Relaxed structures from a DFT study of a free-standing 1.13 nm thick (11-20) film of MoP (P-6m2); 7 atomic layers, with 5.6 H atoms/nm² adsorbed in an ordered layer on the top face

They can include metastable forms, forms that only their symmetry keeps from distorting, and reference structures, such as a clean host or a free molecule. Many lattices were held, and may come from another functional.

A film (1 H, 7 Mo and 7 P atoms), relaxed in PBEsol:
15
Lattice="3.1801 0 0 0 5.6048 0 0 0 24.7" pbc="T T F"
P 1.587 1.904 7.427
Mo 3.177 0.107 7.788
P 1.587 4.561 9.102
Mo 3.177 2.699 9.178
Mo 3.177 5.527 10.707
P 1.587 1.775 10.753
P 1.587 4.581 12.293
Mo 3.177 2.708 12.357
Mo 3.177 5.532 13.891
P 1.587 1.79 13.99
P 1.587 4.542 15.415
Mo 3.177 2.687 15.605
Mo 3.177 5.486 16.886
P 1.587 1.599 17.236
H 0.001 3.623 17.285

A film (1 H, 7 Mo and 7 P atoms), relaxed in PBEsol:
15
Lattice="3.1801 0 0 0 5.6048 0 0 0 24.7" pbc="T T F"
P 1.569 1.945 7.351
Mo 3.159 0.15 7.751
Mo 3.159 2.738 9.102
P 1.569 4.599 9.06
P 1.569 1.809 10.674
Mo 3.159 5.557 10.673
Mo 3.159 2.746 12.273
P 1.569 4.62 12.273
P 1.569 1.8 13.875
Mo 3.159 5.547 13.881
Mo 3.159 2.731 15.454
P 1.569 4.585 15.462
Mo 3.159 0.055 16.91
P 1.569 1.909 17.173
H 1.569 5.063 17.876

A film (1 H, 7 Mo and 7 P atoms), relaxed in r2SCAN:
15
Lattice="3.1801 0 0 0 5.6048 0 0 0 24.7" pbc="T T F"
P 1.569 1.922 7.306
Mo 3.159 0.117 7.661
P 1.569 4.607 9.011
Mo 3.159 2.735 9.059
Mo 3.159 5.562 10.637
P 1.569 1.818 10.652
Mo 3.159 2.756 12.266
P 1.569 4.637 12.266
P 1.569 1.815 13.888
Mo 3.159 5.557 13.901
Mo 3.159 2.731 15.492
P 1.569 4.596 15.496
Mo 3.159 0.047 16.976
P 1.569 1.908 17.224
H 1.569 5.046 17.953

A film (1 H, 7 Mo and 7 P atoms, net moment 2.4 μB), relaxed in r2SCAN:
15
Lattice="3.1801 0 0 0 5.6048 0 0 0 24.7" pbc="T T F"
P 1.569 1.937 7.276
Mo 3.159 0.129 7.647
Mo 3.159 2.75 9.044
P 1.569 4.593 9.031
P 1.569 1.812 10.648
Mo 3.159 5.546 10.644
Mo 3.159 2.754 12.265
P 1.569 4.633 12.275
P 1.569 1.813 13.886
Mo 3.159 5.551 13.909
Mo 3.159 2.735 15.488
P 1.569 4.595 15.503
Mo 3.159 0.042 16.985
P 1.569 1.91 17.22
H 1.569 5.052 17.966

A film (1 H, 7 Mo and 7 P atoms), relaxed in PBEsol:
15
Lattice="3.1801 0 0 0 5.6048 0 0 0 24.7" pbc="T T F"
P 1.587 1.905 7.432
Mo 3.177 0.109 7.828
P 1.587 4.559 9.134
Mo 3.177 2.699 9.178
Mo 3.177 5.517 10.744
P 1.587 1.768 10.752
P 1.587 4.582 12.344
Mo 3.177 2.707 12.353
P 1.587 1.752 13.953
Mo 3.177 5.502 13.955
Mo 3.177 2.695 15.548
P 1.587 4.535 15.564
Mo 3.177 0.096 16.879
P 1.587 1.873 17.3
H 1.587 2.751 18.434

A film (1 H, 7 Mo and 7 P atoms), relaxed in r2SCAN:
15
Lattice="3.1801 0 0 0 5.6048 0 0 0 24.7" pbc="T T F"
P 1.587 1.893 7.368
Mo 3.177 0.082 7.747
Mo 3.177 2.688 9.129
P 1.587 4.561 9.083
P 1.587 1.771 10.728
Mo 3.177 5.515 10.71
Mo 3.177 2.708 12.348
P 1.587 4.59 12.338
P 1.587 1.766 13.973
Mo 3.177 5.508 13.971
Mo 3.177 2.7 15.595
P 1.587 4.549 15.601
Mo 3.177 0.101 16.934
P 1.587 1.884 17.368
H 1.587 2.734 18.504

A film (1 H, 7 Mo and 7 P atoms, net moment 1.9 μB), relaxed in r2SCAN:
15
Lattice="3.1801 0 0 0 5.6048 0 0 0 24.7" pbc="T T F"
P 1.587 1.897 7.356
Mo 3.177 0.085 7.723
Mo 3.177 2.708 9.121
P 1.587 4.549 9.104
P 1.587 1.769 10.728
Mo 3.177 5.506 10.714
Mo 3.177 2.712 12.348
P 1.587 4.592 12.345
P 1.587 1.771 13.973
Mo 3.177 5.51 13.978
Mo 3.177 2.698 15.597
P 1.587 4.549 15.605
Mo 3.177 0.095 16.94
P 1.587 1.88 17.365
H 1.587 2.729 18.501
